Calculated properties

Task: estimate the r²SCAN result for Ta9VO25 in I-4.
Answer: C16 -66.6 GPa

Task: estimate the r²SCAN result for CaPd4Ag8 in I4/mmm.
Answer: first-neighbor distance r(Pd–Ag) 2.71 Å and first-neighbor distance r(Ca–Ag) 3.22 Å